Calculated properties

Ge(111), each top Ge atom capped by one H, after adsorption of 9.6 H nm⁻², cell area 1.25 nm² / r2SCAN+rVV10 (remark: a rebuilt layer, which a real surface needn't reach; from a provisional projection) / back-bond strength as mean ICOHP before modification, Ge–Ge bonds that stay intact at surface Ge bonding to 1 added H -5.27 eV / post-modification mean ICOHP of surviving Ge-Ge back bonds at surface Ge bonded to 1 added H -5.34 eV